DFT results

crystal, space group, system, functional, remark, surface energy [J/m²]
(XeF2)(N2O4), P-1, (011) surface, r2SCAN+rVV10, -, 0.12
tetragonal NaZn₂InTe₄, I4̄2m, (101) facet, r2SCAN+rVV10, -, 0.36
cubic Ti₃Ru₄Si, Im3̄m, (110) facet, r²SCAN, -, 2.66
monoclinic Mg₇In₅, C2/m, (201̄) facet, r²SCAN, -, 0.58
tetragonal Sc₂Ni₂In, P4/mbm, "(001) facet, non-spin-polarized", r2SCAN+rVV10, -, 1.78
Zr2N, P-31m, (21-31) surface, r²SCAN, -, 1.95
tetragonal MgBeS₂, I4̄2d, (102) facet, r²SCAN, -, 0.63
Ba3CrS5, P63/mcm, (10-12) surface, r²SCAN, perhaps lowered by a distortion, 0.54
Sc4CoPt, I422, (332) surface, r²SCAN, -, 1.44
orthorhombic Y₂Si₃, Imm2, (001) facet, r²SCAN, -, 1.06
InGaO₃ II, -, (101̄0) facet, r2SCAN+rVV10, -, 1.37
hexagonal RbAg₃Al₂, P6/mmm, (101̄0) facet, r²SCAN, perhaps lowered by a distortion, 0.54
rhombohedral MgZr₃Co₈, R3m, (101̄1) facet, r²SCAN, -, 2.20
Tl3S2, Pm, (101) surface, r2SCAN+rVV10, perhaps lowered by a distortion, 0.39
SrCa3O4, Cmmm, (021) surface, r²SCAN, -, 0.70
La5N4Cl, C2/m, (31-2) surface, r2SCAN+rVV10, -, 0.83